When the (10-10) surface plane of pentacopper silicide (Cu5Si) [P-62m, no. 189] (11.4 Å slab) is calculated with HSE12s (remark: doubtful: it includes the strain energy of another functional's geometry), the surface energy per unit area is 1.30 J/m².

When Ca4Pb6As6O24BrCl [P-3, no. 147] is calculated with MS0, the hole effective mass (harmonic mean over directions) is 1.351 m0.

We ran r2SCAN on Zr substituting for Hf (next to 2 C and 4 N) in Hf3CN2 [P4/mmm] (1 in 24) and found that its energy of substitution is 0.01 eV.

We ran r2SCAN on Rh2AsBi [P2_1/c, no. 14] and found that its theoretical electronic band gap is 0.00 eV.

We ran PET-MAD-S 1.6+D3(BJ) (machine-learned potential) on neutral P on the Bi site in Ga2PBi [I-42d, no. 122] (relative to the pure elements, supercell of 32 atoms) and found that its formation enthalpy is -0.61 eV.

We ran HSE06 on the (100) surface plane of IrIn2 [I4/mcm, no. 140] (12.8 Å slab) (remark: doubtful: it includes the strain energy of another functional's geometry) and found that its surface energy per unit area is 1.16 J/m².

When the (001) surface plane of AuIn8Bi2 [C2/m, no. 12] (14.5 Å slab) is calculated with PBEsol (remark: doubtful), the electronic DOS in a window of about ±0.2 eV centered on the Fermi energy is 0.367 states/eV per atom.

When the (100) surface plane of Mg2AgGaSe4 [I-42m, no. 121] (14.9 Å slab) is calculated with HSE06, the ionisation energy is 6.49 eV.

When Mg8Bi [I4/mmm, no. 139] is calculated with r2SCAN, the electronic DOS in a window of about ±0.2 eV centered on the Fermi energy is 0.381 states/eV per atom.

We ran PBEsol on Ta5W3 [P4/mmm] and found that its electronic DOS in a window of about ±0.2 eV centered on the Fermi energy is 0.879 states/eV per atom.

We ran PBEsol on the (010) surface of Nb2VSe4 [C2/m] (8.6 Å film) (remark: not the ground state) and found that its surface energy per unit area is 1.13 J/m².

When a neutral Si-on-Co antisite (5-fold site) in Zr2Co3Si5 [C2/c] (40-atom cell) is calculated with rMS-RPBEl, the electronic DOS in a window of about ±0.4 eV centered on the Fermi energy is 0.321 states/eV per atom, the spin polarization near the Fermi level is -3.05 %, the total spin magnetic moment of the cell is 1.416 μ_B and the highest spin magnetic moment among all atomic sites is 0.426 μ_B.

When CaAl2Te4 [P4/nbm, no. 125] is calculated with PET-OMat-S (machine-learned potential), the second-order elastic constant C44 is 15.91 GPa, the isotropic Poisson ratio (VRH) is 0.294, the polycrystalline P-wave velocity is 3.035 km s⁻¹, the transverse wave speed c_T in a polycrystalline solid is 1.640 km s⁻¹ and the Θ_D (elastic) is 171.1 K.

We ran r2SCAN on a neutral F vacancy defect in BaAlBO3F2 [P6_3/m, no. 176] (48-atom simulation cell) and found that its total spin magnetic moment of the cell is 1 μ_B and its highest spin magnetic moment among all atomic sites is 0.041 μ_B.

When a Ga-for-Sn substitution (next to 3 In, 4 Ni and 2 Rh) in RhNi5In3Sn3 [Pmm2, no. 25] (1 of 6 replaced) is calculated with vdW-DF3-opt2 (remark: doubtful: it includes the strain energy of another functional's geometry), the energy of substitution is -0.12 eV.

When FeCu2Ga3 [P4/mmm, no. 123] is calculated with r2SCAN (remark: doubtful: a missing or small moment may come from starting with too little spin, or none), the electronic DOS in a window of about ±0.4 eV centered on the Fermi energy is 0.273 states/eV per atom.

When Mg2NiS4 [Cmmm, no. 65] is calculated with TPSS (remark: doubtful: it includes the strain energy of another functional's geometry), the formation enthalpy is -0.91 eV atom⁻¹.

When Zr3PtCu2Al3 [P-62m, no. 189] is calculated with r2SCAN, the formation enthalpy is -0.72 eV atom⁻¹.

We ran HSE06 on the (100) surface plane of In2AlN3 [I-4m2, no. 119] (6.7 Å slab) and found that its electron affinity is 4.16 eV.

We ran r²SCAN+rVV10 on the (110) surface of Rh5NiAl4 [P4/mmm] (8.4 Å film) and found that its electronic DOS in a window of about ±0.2 eV centered on the Fermi energy is 0.503 states/eV per atom, its spin polarization near the Fermi level is -14.00 % and its highest spin magnetic moment among all atomic sites is 1.131 μ_B.

When In substituting for Mn (12-fold site) in antiperovskite Mn4N [Pm-3m] (1 in 32) is calculated with LDA (remark: doubtful: it includes the strain energy of another functional's geometry), the energy of substitution is -2.07 eV.

We ran optPBE-vdW on the (100) surface of Y2MnAsO8 [I-4m2] (10.6 Å film) and found that its magnetic moment per atom is 0.17 μ_B/atom.

We ran r2SCAN on the (100) surface plane of ZrWSi [Pnma, no. 62] (10.4 Å slab) and found that its ⟨d_NN⟩ is 2.577 Å, its slab thickness d between the centres of the outermost atoms is 9.441 Å and its shortest interatomic distance d_min is 2.418 Å.

When the (110) surface plane of ordered Hf0.5Ti1.5Ga [Pmc2_1, no. 26] (9.5 Å slab) is calculated with r2SCAN, the electronic DOS in a window of about ±0.2 eV centered on the Fermi energy is 1.074 states/eV per atom.